compound, case, method, remark, ΔG° at 25 °C [kJ/mol]
"aqueous conversion of [Sn(C2H8N2)(C2H9N2)(OH)]²⁺ (distorted seesaw, singlet, ligand bound by 3 amine N, protonated at amine N) to [Sn(C2H8N2)2]²⁺ (seesaw, singlet, ligand bound by 4 amine N)", "balanced by liquid water; ligand, in any protonation state: ethylenediamine", r²SCAN-D4/SMD//B3LYP-D4 with no outer waters, not checked against measurements, -11.3
"aqueous conversion of [Ce(SO4)(OH)(H2O)7]⁺ (tricapped trigonal prismatic, singlet, ligand bound by 1 sulfuryl O) to [Ce(SO4)(OH)(H2O)5]⁺ (square antiprismatic, singlet, ligand bound by 2 sulfuryl O)", "balanced by liquid water; ligand, in any protonation state: sulfate", PBE0-D3(BJ)/SMD//B3LYP-D4 with no outer waters, not checked against measurements, -22.1
"aqueous conversion of [WO2(C2H4NO2)(OH)2]⁻ (distorted octahedral, singlet, ligand bound by 1 O on N and 1 carbonyl O, protonated at amide N) to [WO3(C2H4NO2)]⁻ (trigonal bipyramidal, singlet, ligand bound by 1 O on N and 1 carbonyl O, protonated at amide N)", "balanced by liquid water; ligand, in any protonation state: acetohydroxamate", ωB97M-V/SMD//B3LYP-D4 with no outer waters, not checked against measurements, 3.8
"aqueous conversion of [Sc(C2HO4)(H2O)5]²⁺ (distorted pentagonal bipyramidal, singlet, ligand bound by 2 carboxyl O, protonated at carboxyl O) to [Sc(C2HO4)(H2O)7]²⁺ (dodecahedral, singlet, ligand bound by 1 carboxyl O, protonated at carboxyl O)", "balanced by liquid water; ligand, in any protonation state: oxalate", r²SCAN-D4/SMD//B3LYP-D4 with no outer waters, not checked against measurements, 30.2
"aqueous conversion of [Pd(C2H7NO)2]²⁺ (square planar, singlet, ligand bound by 2 alcohol OH and 2 amine N, protonated at coordinated alcohol O ×2) to [Pd(C2H7NO)2(H2O)]²⁺ (square planar, singlet, ligand bound by 1 alcohol OH and 2 amine N, protonated at alcohol O and coordinated alcohol O)", "balanced by liquid water; ligand, in any protonation state: ethanolamine", PBE0-D3(BJ)/SMD//B3LYP-D4 with no outer waters, not checked against measurements, 8.5
"the aqueous conversion of [Cu(C6H4O2)2]³⁻ (tetrahedral, singlet, ligand bound by 4 phenolic O) to [Cu(C6H4O2)2]³⁻ (T-shaped, singlet, ligand bound by 3 phenolic O)", "ligand, in any protonation state: catecholate", ωB97M-V/SMD//B3LYP-D4 with 12 explicit outer waters and a learned potential's vibrations, not checked against measurements; unsure by about 10 kJ/mol, 11.0
"aqueous conversion of [Cu(C2H3O2)3(H2O)2]⁻ (square pyramidal, doublet, ligand bound by 3 carboxyl O) to [Cu(C2H3O2)3(H2O)]⁻ (square planar, doublet, ligand bound by 3 carboxyl O)", "balanced by liquid water; ligand, in any protonation state: acetate", ωB97M-V/SMD//B3LYP-D4 with 12 explicit outer waters and a learned potential's vibrations, not checked against measurements; unsure by about 10 kJ/mol, 11.0
"the aqueous conversion of [Pb(C2H4NO2)2] (pyramidal, with the ion at the apex, singlet, ligand bound by 2 amine N and 2 carboxyl O) to [Pb(C2H4NO2)2(H2O)] (square pyramidal, singlet, ligand bound by 2 amine N and 2 carboxyl O)", "balanced by liquid water; ligand, in any protonation state: glycinate", ωB97M-V/SMD//B3LYP-D4 with 12 explicit outer waters and a learned potential's vibrations, not checked against measurements; unsure by about 10 kJ/mol, 2.0
"aqueous conversion of [Cu(C6H8N3O2)(H2O)4]⁺ (octahedral, doublet, ligand bound by 1 amine N and 1 ring N, protonated at ring N) to [Cu(C6H8N3O2)(H2O)3]⁺ (square pyramidal, doublet, ligand bound by 1 amine N and 1 ring N, protonated at ring N)", "balanced by liquid water; ligand, in any protonation state: L-histidinate", LC-ωPBE-D3(BJ)/SMD//B3LYP-D4 with no outer waters, not checked against measurements, 0.5
"the aqueous conversion of [Ce(H2PO4)2(H2O)6]⁺ (square antiprismatic, doublet, ligand bound by 2 phosphoryl O, protonated at phosphoryl O ×4) to [Ce(H2PO4)2(H2O)7]⁺ (tricapped trigonal prismatic, doublet, ligand bound by 2 phosphoryl O, protonated at phosphoryl O ×4)", "balanced by liquid water; ligand, in any protonation state: phosphate", r²SCAN-D4/SMD//B3LYP-D4 with no outer waters, "not checked against measurements; Ce's f orbital was held fixed, which can move it by several kJ/mol", 2.3
"aqueous conversion of [Ca(HSO4)(H2O)7]⁺ (square antiprismatic, singlet, ligand bound by 1 sulfuryl O, protonated at sulfuryl O) to [Ca(HSO4)(H2O)5]⁺ (pentagonal bipyramidal, singlet, ligand bound by 2 sulfuryl O, protonated at sulfuryl O)", "balanced by liquid water; ligand, in any protonation state: sulfate", r²SCAN-D4/SMD//B3LYP-D4 with no outer waters, not checked against measurements, 7.2
"aqueous conversion of [CeBr(H2O)8]³⁺ (tricapped trigonal prismatic, singlet) to [CeBr(H2O)7]³⁺ (square antiprismatic, singlet)", atom balance closed with H2O(liq), ωB97M-V/SMD//B3LYP-D4 with 12 explicit outer waters and a learned potential's vibrations, not checked against measurements; unsure by about 10 kJ/mol, 4.0
"aqueous conversion of [Zr(C4H5NO4)(OH)2(H2O)2] (capped trigonal prismatic, singlet, ligand bound by 1 amine N and 2 carboxyl O) to [Zr(C4H6NO4)(OH)3(H2O)2] (octahedral, singlet, ligand bound by 1 carboxyl O, protonated at amine N)", "balanced by liquid water; ligand, in any protonation state: L-aspartate", ωB97M-V/SMD//B3LYP-D4 with 12 explicit outer waters and a learned potential's vibrations, not checked against measurements; unsure by about 10 kJ/mol, 2.0
"aqueous conversion of [Hf(C2H3O2)2(H2O)4]²⁺ (dodecahedral, singlet, ligand bound by 4 carboxyl O) to [Hf(C2H3O2)2(H2O)6]²⁺ (dodecahedral, singlet, ligand bound by 2 carboxyl O)", "balanced by liquid water; ligand, in any protonation state: acetate", ωB97M-V/SMD//B3LYP-D4 with no outer waters, not checked against measurements, 31.1
"the aqueous conversion of [Hg(NH2OH)2(H2O)3]²⁺ (distorted square pyramidal, singlet, ligand bound by 2 amine N, protonated at O on N ×2) to [Hg(NH2OH)2(H2O)2]²⁺ (seesaw, singlet, ligand bound by 2 amine N, protonated at O on N ×2)", "balanced by liquid water; ligand, in any protonation state: hydroxylamine", LC-ωPBE-D3(BJ)/SMD//B3LYP-D4 with no outer waters, not checked against measurements, 3.0
"the aqueous conversion of [TiO(H3SiO4)2(OH)2]²⁻ (distorted square pyramidal, singlet, ligand bound by 2 O, protonated at O ×6) to [Ti(H3SiO4)2(OH)4]²⁻ (octahedral, singlet, ligand bound by 2 O, protonated at O ×6)", "balanced by liquid water; ligand, in any protonation state: silicate", r²SCAN-D4/SMD//B3LYP-D4 with no outer waters, not checked against measurements, 3.3